{"compound": "a-InGaZnO (In:Ga:Zn = 2:1:2)", "system": "O atom (of a hydroxyl; neighbours Zn at 2.06 Å (which has 4 O), In at 2.17 Å (6 O), In at 2.36 Å (4 O); H at 0.993 Å; 0.99 Å from the defect) at interstitial H (charge -1; as a hydroxyl; nearest metals In at 2.6 Å, Zn at 2.6 Å, Zn at 2.6 Å, In at 2.7 Å and In at 2.8 Å)", "method": "r2SCAN", "remark": "not checked against measurements; a learned potential made the glass; it may ionize in a larger cell; metals trap two of the electrons, and in HSE06 such forms are almost never as stable as charge +1; without the cell's charged background, about 0.2 eV higher per unit of positive charge; with the core hole its sign may differ", "initial-state O 1s core-level binding energy shift relative to the O average in the defect-free film [eV]": 0.48, "initial-state O 1s core-level shift (CLS) from the same atom's binding energy in the pristine structure [eV]": 0.05}
{"compound": "2-atom Pd cluster on the bare, p(2×2)-reconstructed Si(100) surface with buckled dimers", "system": "lowest form found, unreacted with the surface", "method": "r2SCAN+rVV10", "remark": "this method missed its lab check; an atom lies within the surface; this method wrongly makes the bulk metal magnetic", "energy per metal atom referenced to the bulk phase of the metal [eV]": 0.10}
{"compound": "gaseous AsH(NEt2)2⁻", "system": "doublet, anion of: bis(diethylamino)arsine", "method": "ωB97X-D3(BJ)", "remark": "the ion is at best metastable", "Hirshfeld charge of the arsenic atom [e]": -0.03, "Hirshfeld charge on the terminal H atom bonded to the central As [e]": -0.05, "Hirshfeld charge on each diethylamido ligand [e]": -0.46, "spin population (Hirshfeld) of the arsenic atom": 0.56, "net Hirshfeld spin population at the lone H ligand of the central As": 0.01, "Hirshfeld spin population on each diethylamido ligand": 0.21}
{"compound": "(-111)-oriented monoclinic ZrO2 after surface hydroxylation (4.5 × 10¹⁴ OH/cm² in bridging sites)", "system": "N atom (bonded to 2 H and C, and to Zr of the surface; donating an H bond to O) of intact adsorbed BuNH2, coverage 0.75 per nm²", "method": "HSE06 ΔSCF on r2SCAN+rVV10 geometries", "remark": "its lab check passed, but had no case like this; a bond of the surface opens", "EB(N 1s) (adsorbate-free surface E_vac = 0, calibrated to one experimental line) [eV]": 404.17}
{"compound": "c-In2O3", "system": "Mg_In center, on the In site with 6 O neighbours at a mean 2.19 Å, net spin 2 μB at charge +1 and 1 μB at charge 0", "method": "HSE06", "remark": "the same atoms are lower as another defect; the host itself traps this carrier about as well", "ε(0/+) − Ev [eV]": 0.36, "donor ionization energy (0/+) [eV]": 2.25}
{"compound": "bare (0001) surface of β-Si3N4 in a reconstructed form", "system": "one impact of a neutral 50 eV Ar atom, incident at 55° from the normal, on a line that passes 0.82 Å from N 0.5 Å below the top and 1.53 Å from Si 1.9 Å below the top, slab at 0 K, depths below the host's highest atom, negative above it", "method": "r2SCAN molecular dynamics", "remark": "one trajectory, not a mean", "slab KE at t = 115.5 fs [eV]": 13.61, "slab KE at t = 156.8 fs [eV]": 10.53, "slab KE at t = 532 fs [eV]": 5.54}
{"compound": "one Cl atom on free-standing monolayer h-BN with a single B vacancy whose 3 rim atoms are replaced by O", "method": "transition-state theory on HSE06-D3(BJ) on r2SCAN+rVV10 geometries", "remark": "not checked against measurements; bonds of the sheet break open; the atom probably desorbs more easily than it passes; rough, by a factor of ten or more; no tunnelling", "log10 of the jump frequency in s⁻¹ from the landing site over the through-membrane barrier at 25 °C": -46.8, "log10 of the jump frequency in s⁻¹ from the landing site over the through-membrane barrier at 400 °C": -14.6}
{"compound": "orthorhombic ZrSi2", "space_group": "Cmcm", "system": "interstitial carbon (C_i) diffusion, in the fastest direction, along [001], under 1 bar each of CH4 and H2, as if the solution stayed dilute and no compound formed", "method": "r2SCAN + harmonic transition-state theory", "remark": "not checked against measurements; the barrier within one plane is at rougher settings; one hop wasn't confirmed by a DFT saddle, so a barrier may be higher", "log10 permeability in atoms/(m·s) at 100 °C": -37.0, "log10 permeability in atoms/(m·s) at 400 °C": -8.2, "log10 permeability in atoms/(m·s) at 800 °C": 5.4}